DFT results

4-formula-unit SrTiO3 perovskite supercell with 1 La substituted for Sr and 1 Al for Ti, (001) epilayer, +2% biaxial strain, most stable atomic arrangement identified, sp. gr. P1 by r²SCAN+rVV10 (remark: not checked against measurements; for one orientation of the dopants) => effective coordination number of La 10.8, maximum La displacement from the ideal position 0.11 Å, ⟨Ti–X⟩ bond length 1.955 Å, min. Ti bond length 1.898 Å, effective coordination number of Ti 5.9, maximum Ti displacement from the ideal position 0.08 Å